Calculated properties

Q: What does HSE06 hybrid DFT give for a copper-on-carbon substitution in 3C-silicon carbide [F-43m] (charge +2, 1 unpaired electron) (remark: rough, as its electronic state depends on the k-points)?
A: The Cu–Si interatomic distance (3 closest Si neighbours) is 2.20 Å, the Cu–Si stretching force constant for the 3 nearest Si neighbors is 8.9 eV/Å², the separation between copper and its 4th closest neighboring silicon atom is 2.20 Å and the bond-stretching force constant k between Cu and its 4th closest Si atom is 9.7 eV/Å².